First-principles data

Calculations on HCOO on Ru(0001) precovered with C8H12 (1,5-cyclooctadiene) at 1.3 per nm² (1.59 nm² cell, cod: 1,5-cyclooctadiene) with rev-vdW-DF2 yield a shortest bond from adsorbate O to surface Ru of 2.13 Å, a longest O-C bond length within the adsorbate of 1.27 Å and a C-H bond length within the adsorbate of 1.11 Å.